chalcopyrite CuAlS2 (I-42d), Gd on Cu's site
functional: HSE06 hybrid DFT
remark: 4f levels left out
(+2/+1) defect level above the top of the valence band: 1.81 eV
(+2/+1) defect level below the bottom of the conduction band: 1.35 eV
(+1/0) defect level above the top of the valence band: 1.88 eV
(+1/0) defect level below the bottom of the conduction band: 1.28 eV
(0/-1) defect level above the top of the valence band: 2.82 eV
(0/-1) defect level below the bottom of the conduction band: 0.33 eV

orthorhombic tin(II) oxide carbodiimide (Pccn), Mn_Sn
functional: DD-RSH-CAM
(0/-1) defect level above the top of the valence band: 2.15 eV
(0/-1) defect level below the bottom of the conduction band: 0.33 eV

cubic Cd3 Hg1 S4 (P-43m), S_i
functional: r2SCAN+rVV10 with HSE06 band edges
(+2/+1) defect level above the top of the valence band: 0.23 eV
(+2/+1) defect level below the bottom of the conduction band: 1.43 eV
(+1/0) defect level above the top of the valence band: 0.60 eV
(+1/0) defect level below the bottom of the conduction band: 1.06 eV

monoclinic Ag1 Ca1 S3 Sc1 (P21/m), Zr_Sc
functional: r2SCAN with HSE06 band edges
(+1/0) defect level above the top of the valence band: 1.54 eV
(+1/0) defect level below the bottom of the conduction band: 0.02 eV

m-hafnium(IV) oxide, Sr_Hf-Ca_Hf complex
functional: r2SCAN meta-GGA
remark: the host may rearrange around Ca_Hf–Sr_Hf(0); the host may rearrange around Ca_Hf–Sr_Hf(-1)
(0/-1) defect level above the top of the valence band: 0.19 eV

rhombohedral Se2 Te1 (R-3m), Li_i
functional: r2SCAN+rVV10 with HSE06 band edges
(+1/0) defect level above the top of the valence band: 0.41 eV
(+1/0) defect level below the bottom of the conduction band: 0.00 eV

Sr2AlGeP (P21/m), C on P's site
functional: r2SCAN+rVV10 with HSE06 band edges
(0/-1) defect level above the top of the valence band: 0.28 eV
(0/-1) defect level below the bottom of the conduction band: 0.40 eV

monoclinic bismuth orthoarsenate (P21/c), Sn_Bi
functional: r2SCAN with HSE06 band edges
(+1/-1) defect level above the top of the valence band: 2.54 eV
(+1/-1) defect level below the bottom of the conduction band: 2.28 eV

monoclinic Ga2 O9 Y4 (P21/c), V_O, Wyckoff position 4e at (0.32, 0.73, 0.39)
functional: DD-RSH-CAM
remark: further charges may be stable
(+2/0) defect level above the top of the valence band: 4.23 eV
(+2/0) defect level below the bottom of the conduction band: 2.66 eV

hexagonal Al3 C3 Sc1 (P63/mmc), Mg_Sc
functional: DD-RSH-CAM
(0/-1) defect level above the top of the valence band: 0.00 eV
(0/-1) defect level below the bottom of the conduction band: 0.77 eV

monoclinic Ag2 In2 Se3 Te1 (C2), Sn_In
functional: DD-RSH-CAM
(+1/0) defect level above the top of the valence band: 1.25 eV
(+1/0) defect level below the bottom of the conduction band: 0.01 eV

BaZr(PO4)2 (P-3m1), O vacancy
functional: HSE06 hybrid DFT
remark: further charges may be stable; The perfect crystal gains by a distortion that a defect or a carrier set off in another calculation, so it is probably unstable at 0 K, and these numbers are for the undistorted form
(+2/+1) defect level above the top of the valence band: 2.30 eV
(+2/+1) defect level below the bottom of the conduction band: 3.38 eV
(+1/0) defect level above the top of the valence band: 2.75 eV
(+1/0) defect level below the bottom of the conduction band: 2.92 eV

rhombohedral O2 Rb1 Sm1 (R-3m), C_O
functional: r2SCAN with HSE06 band edges
remark: further charges may be stable; 4f levels left out
(+4/0) defect level above the top of the valence band: 2.29 eV
(+4/0) defect level below the bottom of the conduction band: 2.64 eV
(0/-1) defect level above the top of the valence band: 3.31 eV
(0/-1) defect level below the bottom of the conduction band: 1.61 eV
(-1/-2) defect level above the top of the valence band: 3.96 eV
(-1/-2) defect level below the bottom of the conduction band: 0.97 eV

magnesium monoxide, H_i-Sc_Mg complex
functional: HSE06 hybrid DFT
(+2/0) defect level above the top of the valence band: 4.02 eV
(+2/0) defect level below the bottom of the conduction band: 2.52 eV

MgCdTe2 (P-4m2), Cd vacancy
functional: HSE06 hybrid DFT
remark: further charges may be stable
(+2/0) defect level above the top of the valence band: 0.51 eV
(+2/0) defect level below the bottom of the conduction band: 1.85 eV
(0/-1) defect level above the top of the valence band: 0.87 eV
(0/-1) defect level below the bottom of the conduction band: 1.49 eV
(-1/-2) defect level above the top of the valence band: 0.88 eV
(-1/-2) defect level below the bottom of the conduction band: 1.48 eV

LaInGeS4 (P21), N on S's site, site 2a at 0.01 0.26 0.78
functional: DD-RSH-CAM
(+1/-1) defect level above the top of the valence band: 1.10 eV
(+1/-1) defect level below the bottom of the conduction band: 1.36 eV

orthorhombic O4 Sr2 Zr1 (Pbam), V_Sr
functional: r2SCAN with HSE06 band edges
(+4/+2) defect level above the top of the valence band: 0.28 eV
(+4/+2) defect level below the bottom of the conduction band: 4.83 eV
(+2/+1) defect level above the top of the valence band: 0.75 eV
(+2/+1) defect level below the bottom of the conduction band: 4.36 eV
(-1/-2) defect level above the top of the valence band: 1.16 eV
(-1/-2) defect level below the bottom of the conduction band: 3.95 eV

tetragonal Al4 C2 S1 Se1 (I-4), Mg_Al
functional: DD-RSH-CAM
(0/-1) defect level above the top of the valence band: 1.09 eV
(0/-1) defect level below the bottom of the conduction band: 1.52 eV

AgCu2PS4 (I-42m), interstitial H
functional: HSE06 hybrid DFT
(+1/-1) defect level above the top of the valence band: 1.25 eV
(+1/-1) defect level below the bottom of the conduction band: 1.29 eV

GeSeS (P21/c), S vacancy
functional: r2SCAN+rVV10 with HSE06 band edges
(+2/0) defect level above the top of the valence band: 0.30 eV
(+2/0) defect level below the bottom of the conduction band: 2.31 eV
(0/-1) defect level above the top of the valence band: 1.96 eV
(0/-1) defect level below the bottom of the conduction band: 0.65 eV
(-1/-2) defect level above the top of the valence band: 2.19 eV
(-1/-2) defect level below the bottom of the conduction band: 0.42 eV

tetragonal Be1 Cu2 Se4 Si1 (I-42m), V_Si
functional: r2SCAN with HSE06 band edges
remark: further charges may be stable
(+2/+1) defect level above the top of the valence band: 0.05 eV
(+2/+1) defect level below the bottom of the conduction band: 1.65 eV
(+1/0) defect level above the top of the valence band: 0.08 eV
(+1/0) defect level below the bottom of the conduction band: 1.62 eV
(-2/-4) defect level above the top of the valence band: 1.37 eV
(-2/-4) defect level below the bottom of the conduction band: 0.34 eV

Ga7BN8 (Cm), interstitial H
functional: DD-RSH-CAM
(+1/-1) defect level above the top of the valence band: 3.15 eV
(+1/-1) defect level below the bottom of the conduction band: 0.69 eV

2H-molybdenum(IV) selenide (P63/mmc), V_Se
functional: r2SCAN+rVV10 with HSE06 band edges
(0/-1) defect level above the top of the valence band: 0.94 eV
(0/-1) defect level below the bottom of the conduction band: 0.45 eV

InAl3Sb4 (P-43m), Ce on In's site
functional: r2SCAN+rVV10 with HSE06 band edges
(+1/0) defect level above the top of the valence band: 0.03 eV
(+1/0) defect level below the bottom of the conduction band: 1.47 eV

monoclinic hafnium zirconate (Pc), Sr_Hf-F_O complex, ordered arrangement of the alloy atoms
functional: HSE06 hybrid DFT
(-1/-3) defect level above the top of the valence band: 5.47 eV
(-1/-3) defect level below the bottom of the conduction band: 0.11 eV

tetragonal Ag1 In5 Se8 (P-42m), Sr_Ag
functional: r2SCAN+rVV10 with HSE06 band edges
(+1/0) defect level above the top of the valence band: 1.17 eV
(+1/0) defect level below the bottom of the conduction band: 0.02 eV

tetragonal Cs1 Na1 Te1 (P4/nmm), H_i
functional: r2SCAN+rVV10 with HSE06 band edges
(+1/-1) defect level above the top of the valence band: 1.48 eV
(+1/-1) defect level below the bottom of the conduction band: 1.42 eV

monoclinic Pt2 S6 Sn1 (C2/m), V_S, Wyckoff 4i, at 0.33 0 0.9 in direct coordinates
functional: HSE06 hybrid DFT
remark: further charges may be stable
(+2/+1) defect level above the top of the valence band: 0.02 eV
(+2/+1) defect level below the bottom of the conduction band: 1.91 eV
(+1/0) defect level above the top of the valence band: 1.31 eV
(+1/0) defect level below the bottom of the conduction band: 0.62 eV
(0/-1) defect level above the top of the valence band: 1.79 eV
(0/-1) defect level below the bottom of the conduction band: 0.14 eV

monoclinic lanthanum orthoniobate, V_O, 8f site at (0.15, 0.29, 0.66)
functional: DD-RSH-CAM
remark: further charges may be stable
(+2/+1) defect level above the top of the valence band: 4.53 eV
(+2/+1) defect level below the bottom of the conduction band: 2.05 eV
(+1/0) defect level above the top of the valence band: 4.63 eV
(+1/0) defect level below the bottom of the conduction band: 1.96 eV

monoclinic gallium sesquioxide, Ti_Ga-Si_Ga complex
functional: HSE06 hybrid DFT
(+2/+1) defect level above the top of the valence band: 3.24 eV
(+2/+1) defect level below the bottom of the conduction band: 0.95 eV

orthorhombic B2 Ca3 N4 (Pnnm), Ca_i
functional: r2SCAN with HSE06 band edges
remark: further charges may be stable
(+2/+1) defect level above the top of the valence band: 3.45 eV
(+2/+1) defect level below the bottom of the conduction band: 0.12 eV
(+1/0) defect level above the top of the valence band: 3.54 eV
(+1/0) defect level below the bottom of the conduction band: 0.03 eV

CdZnTe2 (P3m1), Te on Zn's site
functional: HSE06 hybrid DFT
(+1/0) defect level above the top of the valence band: 0.20 eV
(+1/0) defect level below the bottom of the conduction band: 1.49 eV
(0/-2) defect level above the top of the valence band: 1.24 eV
(0/-2) defect level below the bottom of the conduction band: 0.45 eV